Crystal; System; Theory; Remark; E_seg (best site, relative to the matching site in bulk Al3Sc, negative if bound) [eV]
Ti substituting for Al at the Σ5 (310)[001] symmetric tilt grain boundary in L12 Al3Sc; 0.95 solute atoms per nm²; RPBE; not checked against measurements; -1.26